Computed values

- MgSiO3 in non-crystalline form, reaction Si-O + H2O → Si-OH + H-O of one molecule with one Si-O bond, lowest found in a search over such bonds: rev-vdW-DF2 on r2SCAN+rVV10 geometries (remark: barely checked against measurements; a learned potential made the glass; probably about 0.2 eV too low, to judge by coupled cluster on molecules; the search is unsure in glasses with a metal; the attacked bond doesn't fully break) saddle-point energy (isolated molecule + pristine glass taken as zero) 0.10 eV
- ZrCl4 adsorbed on hydroxylated α-Al2O3(0001), with 15.3 bridging OH per nm², coverage 0.73 per nm², intact: ωB97M-V//r2SCAN+rVV10 (remark: not checked against measurements) Ead (negative values indicate attraction to the surface) -2.88 eV